Calculated properties

[G0W0@ωB97X-D3(BJ)//ωB97X-D3(BJ)] gaseous V(OH)(OEt)3, name: triethoxo(hydroxo)vanadium (remark: not checked against measurements): ionisation energy of occupied level 13, counted from the highest, degenerate levels grouped = 15.9 eV, ionisation energy of occupied level 14, counted from the highest, degenerate levels grouped = 16.0 eV, ionisation energy of occupied level 15, counted from the highest, degenerate levels grouped = 16.1 eV, ionisation energy of occupied level 16, counted from the highest, degenerate levels grouped = 16.2 eV, ionisation energy of occupied level 17, counted from the highest, degenerate levels grouped = 16.2 eV, ionisation energy of occupied level 18, counted from the highest, degenerate levels grouped = 20.2 eV
[DFT-HSE06] sinoite (Si2N2O), C–O complex (C_N–O_N), charge +1, spin 1/2, about C1 symmetry, nucleus: O with 2 Si at 1.61 to 1.63 Å, 2.76 Å from the atom with the most spin: p-orbital spin population in the atom's PAW sphere = 0.015 electrons
[DD-PBE0 on HSE06 geometries] monoclinic HfO2 in No. 14, F–Sc complex (F_O–Sc_Hf), charge -1, spin 1/2, on the O site with 3 Hf at a mean 2.08 Å, about C1 symmetry, nucleus: Sc with 6 O at 2.05 to 2.31 Å and 1 F at 2.19 Å, part of the defect, 4.21 Å from the atom with the most spin (remark: not checked against measurements): scandium-45 quadrupole coupling constant (QCC) = -19.1 MHz
[DFT-PBEsol] Si(100)-(2×1), with one H on each dimer atom, band of the symmetric B-Cl stretch of Cl bonded to B (mixed with the Si-B stretch of B bonded to two Cl and Si; the higher in wavenumber of 2 such; one mode per cell) at the reacting site after the step Si-H* + BCl3 → Si-BCl2* + HCl, 1.2 nm² cell (remark: the product may have lower forms): harmonic wavenumber = 851 cm^-1
[optB88-vdW//rev-vdW-DF2] Ru(CH2CHCHCH2) adsorbed on Ru(10-15) precovered with 8.9 O per nm², 1.35 nm² cell (remark: the same calculation in rev-vdW-DF2 missed its lab check on clean surfaces; the layer rearranges into a higher form than its reference, and a lower one may exist; the search may have missed a lower arrangement of the layer; it binds differently on the clean surface): adsorption energy relative to that on the clean surface (positive = destabilized) = 1.23 eV
[DFT-r2SCAN] wurtzite GaN in P63mc, Be on Ga's site next to a vacancy of N, charge 0, C3v symmetry, local vibrational mode: the 2nd highest of 3, 2-fold degenerate, in a phonon gap: fraction of the mode's kinetic energy localized on the defect's Be atom = 0.23, kinetic energy distribution (KED) fraction for the most strongly contributing of 3 N atoms located 1.71 Å from the defect Be = 0.18, KE(N)/KE(mode) for N at 1.71 Å from defect Be (2nd highest ratio of 3 such atoms) = 0.18, kinetic energy distribution (KED) fraction for the 3rd most contributing of 3 N atoms located 1.71 Å from the defect Be = 0.17
[B3LYP-D4/C-PCM] transition state in the aqueous cleavage of Sn-O in the Sn(OH)3-OSn(OH)3 model cluster of SnO2 by the OH⁻ ion, 4 further explicit waters, etchant at 1 mol/L, hydrolysis; at this point: Sn-O breaks: magnitude of the imaginary wavenumber = 81 cm^-1
[ωB97M-V//r2SCAN+rVV10] fluorinated monoclinic HfO2(-111), with 18.3 F per nm², reaction Hf(SCH3)2* + F* + CH3SH(g) → Hf(SCH3)3* + HF(g) at a top Hf atom (originally bonded to 6 F; already out on the surface, 6.3 Å from its lattice site), in a rebuilt form of the surface, 1.31 nm² cell (remark: not checked against measurements; includes a rearrangement of the surface; the surface has many rebuilt forms, and lower ones may exist; the surface is metastable, as it has a lower form): reaction energy for uptake of the ligand = 0.83 eV
[r2SCAN ΔSCF on r2SCAN+rVV10 geometries] clean TiN(100), surface Ti atom (bonded to 5 N, and to Cl of the adsorbate; 0.1 Å above the adsorbate-free surface's top heavy atom; one of 2 alike) beside the adsorbed product of the step TiCl3* → TiCl2* + Cl* (earlier: TiCl4 dissociates at its bond to Cl), coverage 0.86 per nm² (remark: its lab check passed, but had no case like this; its calibration, in a metal, may not carry over; the product may have lower forms): binding energy of the Ti 2p3/2 photoemission line (zero at the Fermi level, calibrated using one measured line) = 455.32 eV
[DFT-HSE06] N_O-H complex near the a-SiO2/a-InGaZnO4 interface, 3.0 Å into the amorphous InGaZnO4 from interface 1 (remark: one site in one model; a metastable level; the glass itself may hold the carrier; the passivant doesn't stay bonded at the defect; includes a wider rearrangement of the stack; this method missed its lab check): E(+2/+1) − E_V, with E_V of amorphous InGaZnO4 = 2.05 eV
[RPBE//rev-vdW-DF2] reaction Co(Me-amd)2(g) → Co(s) + 2 C2H4(g) + 4 HCN(g) + 3 H2(g), Me-amd: N,N'-dimethylacetamidinate (remark: this method missed its lab check, putting depositions too far uphill): reaction energy (electronic) = 5.41 eV, free energy change of the reaction at 200 °C, 1 bar of each gas = -1.05 eV, free energy change of the reaction at 300 °C, 1 bar of each gas = -2.17 eV, free energy change of the reaction at 400 °C, 1 bar of each gas = -3.29 eV
[DFT-r2SCAN] B replacing one Si atom near the interface of the HfO2/Si(001) stack after H addition, 0.0 Å into the amorphous HfO2 from interface 1, the upper (001) face of Si against HfO2 (remark: one site in one model; shallow levels aren't counted; the passivant doesn't stay bonded at the defect; includes a wider rearrangement of the stack): thermodynamically stable charge state with the Fermi level at the Si valence band maximum = 2 e, stable charge state at the Si CBM = 0.00 e
[PBEsol on r2SCAN geometries] Nb in Im-3m, Ir migration by the vacancy mechanism, on Nb's site, paired with a vacancy of Nb (remark: not checked against measurements): E_m (3D) = 1.95 eV, energy of the highest solute–vacancy exchange transition state above the lowest-energy solute–vacancy pair = 1.95 eV, solute–vacancy binding energy (positive = attractive) = 0.24 eV
[RPBE on r2SCAN+rVV10 geometries] a shorted capacitor of polar (Pca21) ZrO2 (001) between W(110) electrodes, 8 cation planes thick, bcc W strained to fit the film, abrupt single-domain model, polarization counted from cubic fluorite, with 1/2 O removed for each outermost cation at its top interface, polarized away from the top interface (remark: not checked against measurements; includes any change in the interface's reconstruction): formation energy of the O-deficient interface from the stoichiometric one, referenced to O2 at 0 K without correction = 3.51 eV per O removed
[HSE06 + transition-state theory with a kT/h prefactor] a C dangling bond (backed by three Si) near the interface of SiO2 on the polar faces of 4H-SiC (model 3), 0.8 Å into the 4H-SiC from interface 2, the C face, (000-1), of 4H-SiC against SiO2, total charge +1, reaction: C-H + H on an anion → bare C + H2 (remark: one path at one site in one model; an end point may not be fully relaxed; this method missed its lab check): log10(k_f/s⁻¹) with zero-point energy correction at 125 °C = -15.6, log10(k_f/s⁻¹) with zero-point energy correction at 400 °C = -3.7
[DFT-PBEsol] amorphous InGaZnO4 with 6.9 OH per nm², band of the O-H stretch of hydrogen-bonded OH bonded to Ga and In (the higher in wavenumber of 2 such; one mode per cell) at the reacting site after the step O-H* + MoO2Cl2 → O-MoO2Cl* + HCl, 1.2 nm² cell (remark: one small patch, and a learned potential made the glass; the product may have lower forms): mean internuclear distance r of the bonds taking part in the stretch = 1.001 Å